compound & symmetry & system & theory & remark & result \\
\hline
MoS6TaW & Cm & -1% biaxial strain parallel to (001) & rev-vdW-DF2 & - & theoretical band gap 0.00 eV \\
Cd2Mn2SSe3 & P1 & +2.4% uniaxial strain along [001] & AK13 & - & electron effective mass 0.37 m_e \\
Cl2F2KMn & P4/mmm & - & HSE06 & - & magnetic moment 0.67 μB/atom \\
AsPZn & R3m & - & PET-OMAD-S (machine-learned potential) & - & volume 17.4 Å³/atom \\
Cu5InSn2 & Pmm2 & - & mBEEF & doubtful: it includes the strain energy of another functional's geometry & formation energy 0.05 eV/atom \\
K3Rb3H4F2 & C2 & - & r²SCAN & - & formation energy -1.14 eV/atom \\
C14H4Se12 & P-1 & at the lattice parameters of C14H4S12 & GW (G0W0 from r2SCAN) & - & theoretical smallest direct gap 1.804 eV \\
CdHgMgTe4Zn & Pmm2 & +2% [010] uniaxial strain & r²SCAN & - & lattice constant a 4.530 Å; lattice constant b 4.634 Å; lattice constant c 12.73 Å; density 5.673 g/cm³; mean distance to the nearest neighbour 2.771 Å; shortest distance from Te to its first shell of neighbours 2.682 Å \\
PdV5 & C2/m & -1.5% biaxial strain parallel to (001) & WC & - & density of states within about 0.2 eV of the Fermi level 0.908 states/eV per atom \\
CNS2Y4 & P2/m & +1.6% biaxial strain parallel to (001) & PET-MAD-S 1.6 (machine-learned potential) & - & volume 18.8 Å³/atom \\
NiPdPt5Si2 & I-4m2 & -0.5% biaxial strain parallel to (001) & r²SCAN & - & lattice constant a 3.869 Å; lattice constant c 19.00 Å; density 13.97 g/cm³; mean distance to the nearest neighbour 2.429 Å; shortest distance from Si to its first shell of neighbours 2.384 Å; longest distance from Si to its first shell of neighbours 2.412 Å \\
Be5Hg2S7 & I-4m2 & - & r²SCAN & - & volume 17.2 Å³/atom \\
CoTa & Immm & - & HISS & - & volume 13.9 Å³/atom \\
AgSbSn & F-43m & - & r²SCAN & - & longitudinal speed of sound in a polycrystal 3.125 km/s; transverse speed of sound in a polycrystal 0.941 km/s; elastic Debye temperature 107.4 K \\
HfMn4Zr & F-43m & up-up-down-down spin configuration & PBEsol & - & magnetic moment 0.00 μB/atom \\
CaMgAg2Au3 & C2 & - & LDA & doubtful: it includes the strain energy of another functional's geometry & formation energy -0.47 eV/atom \\
silver iron sulfide (AgFeS2) & I-4 & - & evGW@r2SCAN & - & theoretical smallest direct gap 2.751 eV \\
MgMnPtRh & F-43m & - & r²SCAN & - & bulk modulus 154 GPa \\
GaMnMo4Se8 & F-43m & - & r²SCAN & - & magnetic moment 0.29 μB/atom \\
L12 NbRu3 & Pm-3m & +2.4% uniaxial strain along [110] & LDA & - & density of states within about 0.2 eV of the Fermi level 1.173 states/eV per atom; mean Fermi velocity 4.542 10⁵ m/s \\
Cu3InSe6 & Cmmm & - & LDA & - & density of states within about 0.2 eV of the Fermi level 0.692 states/eV per atom \\
V4Mn & R-3m & - & MACE-MPA-0 (machine-learned potential) & - & bulk modulus 205 GPa \\
Ag2CuS2 & P21/c & under 16 GPa pressure & PBEsol & - & lattice constant a 3.194 Å; lattice constant b 7.709 Å; lattice constant c 5.808 Å; density 7.975 g/cm³; mean distance to the nearest neighbour 2.385 Å; shortest distance from Cu to its first shell of neighbours 2.252 Å \\
C9H3Cl2NO2S & C2/c & - & HSE06+D3(BJ) & - & theoretical smallest direct gap 3.707 eV \\
Ge3Si8Sn9 & C2 & +1% [001] uniaxial strain & BEEF-vdW & - & volume 28.1 Å³/atom \\
vanadium diselenide (VSe2) & P-3m1 & AFM, alternating (10-10) planes & rev-vdW-DF2 & - & density of states within about 0.4 eV of the Fermi level 0.689 states/eV per atom; largest spin moment on one atom 0.000 μB; energy relative to the ferromagnetic start 2.73 meV per V atom \\
AlCo3Mn5Nb3 & P3m1 & - & PET-OMat-S (machine-learned potential) & - & elastic constant C44 68.29 GPa; Poisson's ratio (Hill average) 0.319; longitudinal speed of sound in a polycrystal 6.043 km/s; transverse speed of sound in a polycrystal 3.119 km/s; elastic Debye temperature 444.6 K \\
Ag4La5Sn & P4/mmm & - & PET-OMat-S (machine-learned potential) & - & volume 28.7 Å³/atom \\
Mo6Ta & Fmmm & - & r²SCAN & doubtful & energy relative to the I4/mmm structure 36.83 meV/atom \\
AuI3Zn & C2/m & at the lattice parameters of InZnI3 & HSE06 & doubtful: a control may not isolate what it is meant to, or may not be quite as described & theoretical band gap 3.28 eV \\
thortveitite-type manganese pyrophosphate & C2/m & - & HSE06 & - & magnetic moment 0.91 μB/atom \\
MgO5V2 & Cmcm & - & TASK & - & largest spin moment on one atom 1.137 μB \\